Calculated properties

r²SCAN+rVV10 run on Si2Cl6 adsorbed on bare Ta(110), coverage 0.81 per nm², intact (remark: at best metastable, as a reacted form is lower in r2SCAN+rVV10) finished: shortest Cl(adsorbate)-Ta(surface) bond length = 2.83 angstrom, largest-magnitude change in Si-Cl bond length on adsorption (signed) = 0.044 angstrom, largest adsorption-induced change in Si-Si bond length = 0.036 angstrom
r²SCAN+rVV10 run on SiHCl₃ on bare θ-phase TaN(0001) terminating in Ta, 1.12 intact molecules per nm² (remark: the surface is metastable, as it has a lower form; at best metastable, as a reacted form is lower in r2SCAN+rVV10) finished: shortest Cl(adsorbate)-Ta(surface) bond length = 2.74 angstrom, largest-magnitude change in Si-Cl bond length on adsorption (signed) = 0.019 angstrom, largest-magnitude change in Si-H bond length on adsorption (signed) = 0.006 angstrom